DFT results

r2SCAN run on Si atom occupying an W site in amorphous WN, mean of the per-site values (remark: not checked against measurements; a learned potential made the glass; only 1 site gave a value; sites were chosen for an easy hop of the host's atom) finished: binding energy to a neighbouring W vacancy (positive if they attract) = -0.37 eV, activation energy of the vacancy hop relative to W's own (barrier difference less binding) = -1.02 eV
PBEsol on r²SCAN geometries run on Na atom occupying an W site in amorphous W50Si20N30, mean of the per-site values (remark: not checked against measurements; a learned potential made the glass; some hops differ from the host atom's; only 2 sites gave a value; sites were chosen for an easy hop of the host's atom) finished: binding energy to a neighbouring W vacancy (positive if they attract) = 0.44 eV
PBEsol on r²SCAN geometries run on Nb atom occupying an W site in amorphous Ta40W35Si25, mean of the per-site values (remark: not checked against measurements; a learned potential made the glass; only 2 sites gave a value; sites were chosen for an easy hop of the host's atom) finished: binding energy to a neighbouring W vacancy (positive if they attract) = 0.00 eV, barrier to hop into a neighbouring W vacancy = 1.14 eV, activation energy of the vacancy hop relative to W's own (barrier difference less binding) = -0.35 eV
PBEsol on r²SCAN geometries run on Na atom occupying an W site in amorphous Ru46W28N26, mean of the per-site values (remark: not checked against measurements; a learned potential made the glass; only 1 site gave a value; sites were chosen for an easy hop of the host's atom) finished: binding energy to a neighbouring W vacancy (positive if they attract) = -0.82 eV, barrier to hop into a neighbouring W vacancy = 0.14 eV, activation energy of the vacancy hop relative to W's own (barrier difference less binding) = -0.60 eV
PBEsol on r²SCAN geometries run on Sb atom occupying an W site in amorphous W4N, mean of the per-site values (remark: not checked against measurements; a learned potential made the glass; only 2 sites gave a value; sites were chosen for an easy hop of the host's atom) finished: binding energy to a neighbouring W vacancy (positive if they attract) = 0.92 eV, barrier to hop into a neighbouring W vacancy = 0.41 eV, activation energy of the vacancy hop relative to W's own (barrier difference less binding) = -1.35 eV
PBEsol on r²SCAN geometries run on In on W's site in amorphous WSi2, mean over sites (remark: not checked against measurements; a learned potential made the glass; some hops differ from the host atom's; only 2 sites gave a value; sites were chosen for an easy hop of the host's atom) finished: binding energy to a neighbouring W vacancy (positive if they attract) = 0.42 eV